formula	case	functional	remark	result
AlMe2(OiPr) adsorbed on bare TiN(100)	molecular adsorbate, areal density 0.86 nm⁻²	r²SCAN+rVV10	-	d_min(O_ads-Ti_surf) 2.10 angstrom; d_min(Al_ads-N_surf) 1.92 angstrom; largest change in aluminum-oxygen bond length on adsorption 0.092 angstrom; largest change in aluminum-carbon bond length on adsorption 0.047 angstrom; largest change in carbon-hydrogen bond length on adsorption 0.011 angstrom
atomic O adsorbed on bare C54-TiSi2(001)	coverage 0.64 per nm²	r²SCAN+rVV10	the thin slab distorts; the surface is metastable, as it has a lower form	d_min(O_ads-Ti_surf) 1.88 angstrom; d_min(O_ads-Si_surf) 1.67 angstrom
clean anatase TiO2(101) with adsorbed O2	molecular adsorbate, areal density 0.86 nm⁻²	r²SCAN+rVV10	-	d_min(O_ads-Ti_surf) 2.59 angstrom; largest change in oxygen-oxygen bond length on adsorption 0.001 angstrom